Simulation summary

* substitutional O on the N site near the interface of Al2O3 on GaN(0001), interface 2: N-polar GaN(000-1) against Al2O3, site 6.1 Å into GaN with 4 Ga neighbours: TASK (remark: one site in one model; shallow levels aren't counted) lowest-energy charge state over the entire GaN bandgap 1 e
* Mg_Ga substitutional defect near the Si3N4/GaN interface, polar-face model, in the GaN, 5.9 Å away from interface 1 with Si3N4, gallium face (0001): HISS (remark: one site in one model; shallow levels aren't counted) lowest-energy charge state over the entire GaN bandgap -1 e
* interstitial hydrogen close to the interface between SiO2 and GaN(1-100), site in a-SiO2 at 0.9 Å from interface no. 2, bound to 1 O in the +1 state and to 1 Si in the -1 state: DFT-r2SCAN (remark: one site in one model; shallow levels aren't counted) lowest-energy charge state over the entire GaN bandgap 1 e
* O_N substitutional at a three-Ga-backed N dangling-bond site near the HfO2/GaN(0001) interface, in the GaN, 1.2 Å away from interface 2 with HfO2, nitrogen face (000-1): DFT-HSE06 (remark: one site in one model; shallow levels aren't counted) lowest-energy charge state over the entire GaN bandgap 0.00 e